Simulation summary

- OH-terminated amorphous SiO2 (4.1 OH nm⁻²), reaction O-H* + Hf(MeCp)2Me(OMe) → O-Hf(MeCp)2Me* + MeOH (Hf(MeCp)2Me(OMe) = methoxo(methyl)bis(methylcyclopentadienyl)hafnium) at a full inhibitor layer of bis(dimethylamino)dimethylsilane (bound by SiMe2(NMe2)2 + H* → SiC4H12N* + C2H7N; 2.1 per nm²), less one molecule per cell,, 1.45 nm² cell, gas at 10 Pa: transition-state theory on optB88-vdW//r2SCAN+rVV10 (remark: not checked against measurements; one patch of a glass that a learned potential made; the reference layer relaxed to a lower form; the slab has a lower form; with estimated vibrations) log10 of the net rate per site in s⁻¹ at 150 °C, for this reaction in the absence of competing ones 0.9, log10 of the net rate per site in s⁻¹ at 250 °C, for this reaction in the absence of competing ones 0.0, log10 of the net rate per site in s⁻¹ at 350 °C, for this reaction in the absence of competing ones -0.6